DFT results

A (100) slab of SrAg5In (about 7 Å thick, with Au for the outermost Ag) was studied in HSEsol+SOC, where its density of states within about 0.2 eV of the Fermi energy equals 0.286 states/eV per atom.
Within DFT (r2SCAN), a (010)-oriented surface of V2Se3 (space group P2_1/m) (8.2 Å film) is found to have a density of states within about 0.2 eV of the Fermi energy of 0.681 states/eV per atom.
Within DFT (r2SCAN), SrNi2Ge (space group R-3m) is found to have a density of states within about 0.2 eV of the Fermi energy of 0.600 states/eV per atom and a mean Fermi velocity ⟨vF⟩ of 5.066 10⁵ m/s.
Within hybrid DFT (HSE06), a (101)-oriented surface of HfV2Ga4 (space group I4/mmm) (4.0 Å film) is found to have a density of states within about 0.2 eV of the Fermi energy of 0.722 states/eV per atom.
Within hybrid DFT (HSE06), the (100) surface of Ta5Mo4 (space group I4/mmm) (9.6 Å film) is found to have a density of states within about 0.2 eV of the Fermi energy of 0.635 states/eV per atom.
A nanosheet of Ni5SnSe2 (space group I4/mmm) (2 layers) was studied in r²SCAN+rVV10, where its density of states within about 0.2 eV of the Fermi energy equals 0.583 states/eV per atom.
Within DFT (LDA), Ag2Al3 (space group R-3m) is found to have a density of states within about 0.2 eV of the Fermi energy of 0.355 states/eV per atom.
A (11-20)-oriented surface of Ru2CoCu (space group P-6m2) (5.2 Å film) was studied in HSEsol, where its density of states within about 0.2 eV of the Fermi energy equals 0.425 states/eV per atom, its spin polarization near the Fermi level equals -11.81 % and its largest atomic spin magnetic moment equals 2.262 μB.
The (100) surface of BaNi2SnSb (space group P4/nmm) (6.8 Å film) was studied in DFT (PBEsol), where its density of states within about 0.2 eV of the Fermi energy equals 0.876 states/eV per atom.
Within DFT (PBEsol), a (110)-oriented surface of Zr6C5 (space group C2/m) (9.5 Å film) is found to have a density of states within about 0.2 eV of the Fermi energy of 0.399 states/eV per atom.
Within hybrid DFT (HSE06), a (100)-oriented surface of Y4BiTe3 (space group I4/mmm) (15.3 Å film) is found to have a density of states within about 0.2 eV of the Fermi energy of 0.397 states/eV per atom.
A (101)-oriented surface of Y3ScAg2 (space group P4/mmm) (10.2 Å film) was studied in hybrid DFT (HSE06), where its density of states within about 0.2 eV of the Fermi energy equals 0.767 states/eV per atom.
Within r²SCAN+SOC, a (10-10)-oriented surface of Zr2Ta3Ir (space group P6_3/mmc) (14.3 Å film) is found to have a density of states within about 0.2 eV of the Fermi energy of 0.951 states/eV per atom.
A nanosheet of WReSe4 (space group Pmmn) (3 layers) was studied in HSE06+D3(BJ), where its density of states within about 0.2 eV of the Fermi energy equals 0.315 states/eV per atom.
The (110) surface of Cr3C2 (space group Cmcm) (8.0 Å film) was studied in hybrid DFT (HSE06), where its density of states within about 0.2 eV of the Fermi energy equals 0.510 states/eV per atom.
Within HSE12s, a (100)-oriented surface of MgNiSn2 (space group Cmmm) (11.5 Å film) is found to have a density of states within about 0.2 eV of the Fermi energy of 0.384 states/eV per atom.
Within hybrid DFT (HSE06), a (100)-oriented surface of BaAu2GaGe (space group P4/nmm) (6.9 Å film) is found to have a density of states within about 0.2 eV of the Fermi energy of 0.513 states/eV per atom.
A (10-10) slab of Sc2FeCo3 (about 8 Å thick (on the ordered crystal's own axes)) was studied in DFT (PBEsol), where its density of states within about 0.2 eV of the Fermi energy equals 1.212 states/eV per atom, its spin polarization near the Fermi level equals -48.45 % and its largest atomic spin magnetic moment equals 2.062 μB.
Within r²SCAN+D4, a (100)-oriented surface of CaAl4 (space group I4/mmm) (4.3 Å film) (remark: doubtful) is found to have a density of states within about 0.2 eV of the Fermi energy of 0.511 states/eV per atom.
A (110) slab of Fe4Ir (about 9 Å thick ({310} on the underlying cubic axes), with Ru for the outermost Fe) was studied in DFT (PBEsol), where its density of states within about 0.2 eV of the Fermi energy equals 1.218 states/eV per atom, its spin polarization near the Fermi level equals -15.55 % and its largest atomic spin magnetic moment equals 2.664 μB.
Within DFT (PBEsol), a (010)-oriented surface of La6GeTe5 (space group C2/m) (6.7 Å film) is found to have a density of states within about 0.2 eV of the Fermi energy of 0.514 states/eV per atom.
A (110)-oriented surface of In8Se (space group I4/mmm) (16.0 Å film) was studied in DFT (r2SCAN), where its density of states within about 0.2 eV of the Fermi energy equals 0.363 states/eV per atom.
A (001) film of La3RhSe2 (about 9 Å thick (on the ordered crystal's own axes), with Te for the outermost Se) was studied in BLYP, where its density of states within about 0.2 eV of the Fermi energy equals 0.820 states/eV per atom.
A nanosheet of Hf3Ta2S2Se8 (space group Cm) (1 layer) was studied in rVV10, where its density of states within about 0.2 eV of the Fermi energy equals 0.384 states/eV per atom.
PtAg5 (space group P4/mmm) was studied in r²SCAN+SOC, where its density of states within about 0.2 eV of the Fermi energy equals 0.346 states/eV per atom.
A (100)-oriented surface of UAsS (space group I4/mmm) (5.7 Å film) was studied in DFT (PBEsol), where its density of states within about 0.2 eV of the Fermi energy equals 2.023 states/eV per atom, its spin polarization near the Fermi level equals 78.33 % and its largest atomic spin magnetic moment equals 1.669 μB.
Within DFT (PBEsol), a (10-10)-oriented surface of YbPdPb (space group P-62m) (20.3 Å film) (remark: doubtful) is found to have a density of states within about 0.2 eV of the Fermi energy of 3.218 states/eV per atom.
TaW5 (space group C2/m) was studied in r²SCAN+SOC, where its density of states within about 0.2 eV of the Fermi energy equals 0.327 states/eV per atom.
Within rVV10, a nanosheet of HfPtSe2Te2 (space group Cm) (3 layers) is found to have a density of states within about 0.2 eV of the Fermi energy of 0.235 states/eV per atom.
Within vdW-DF3-opt1, MgRh2Al (space group P4/mmm) is found to have a density of states within about 0.2 eV of the Fermi energy of 0.290 states/eV per atom and a mean Fermi velocity ⟨vF⟩ of 7.243 10⁵ m/s.
Within DFT (r2SCAN), the (110) surface of Ta2MoFe (space group Fm-3m) (4.4 Å film) is found to have a density of states within about 0.2 eV of the Fermi energy of 0.952 states/eV per atom.
A (110)-oriented surface of Ti2ZnO (space group Cmcm) (8.7 Å film) was studied in DFT (r2SCAN), where its density of states within about 0.2 eV of the Fermi energy equals 0.620 states/eV per atom.